Compound	Space group	System	Theory	Remark	Result
an extra Y atom in amorphous Ti42Si8N50	-	relaxed from the largest voids, mean over sites	r2SCAN	a learned potential made the glass	Bader charge of Y (at rest) 1.91 e; Bader volume of Y (at rest) 13.5 Å³; magnetic moment of Y (at rest) 0 μB; distance from Y to its nearest atom (at rest) 2.26 Å
monoclinic HfO₂	P2₁/c, monoclinic	vacancy–Nb defect pair (Vac_{O}–Nb_{Hf}), Q = -1, S = 1, O site, CN 4, avg. d(O–Hf) = 2.20 Å, ~C1	DD-PBE0 on HSE06 geometries	-	net spin on all the Hf atoms 0.12 electrons; net spin on all the Nb atoms 1.47 electrons; net spin on all the O atoms 0.41 electrons
shorted capacitor of polar (Pca21) Hf0.5Zr0.5O2 (001) on Ti-ended TiN(111) and under Al(111)	-	8 cation planes thick, ordered alloy, rock-salt TiN and fcc Al strained to fit the film, abrupt single-domain model, polarization counted from cubic fluorite, polarized toward the top interface	PBEsol with a finer k-mesh on r2SCAN+rVV10 geometries	the same calculation in HSE06 missed its lab check; the top electrode is strained by up to 6.9%; an electrode reconstructed	electron barrier (interface that the polarization points away from) 0.86 eV; electron barrier (interface that the polarization points toward) 1.48 eV; hole barrier (interface that the polarization points away from) 3.20 eV; hole barrier (interface that the polarization points toward) 2.58 eV
F/Si(100) at a coverage of 16.9 atoms/nm² (starting from the clean p(2×2) buckled-dimer surface)	-	one impact of a neutral 25 eV Ar atom, vertical incidence, aimed 0.1 Å from the highest Si, line passing 1.43 Å from an F at z = +0.7 Å and 1.53 Å from an F at z = +0.7 Å (z up from the top), slab 0 K	r2SCAN molecular dynamics	the total energy wasn't well conserved; one trajectory, not a mean	kinetic energy of the atoms that stay (at the run's end, after 536 fs) 5.15 eV; gain in potential energy (at the run's end, after 536 fs) 8.87 eV; energy carried off by the damping that stands for the surrounding solid (at the run's end, after 536 fs) 7.83 eV